First-principles data

At the r²SCAN+rVV10//rev-vdW-DF2 level, the reaction MoOCl4* → MoOCl3* + Cl* on Mo(110) precovered with 6.2 O per nm² (1.12 nm² cell) (remark: the same calculation in rev-vdW-DF2 missed its lab check on clean surfaces' barriers; an adsorbed state may be short-lived; it may split as it lands; no saddle, as the path falls straight to the products) shows a proposed-path barrier height above the adsorbed initial state of 0.19 eV.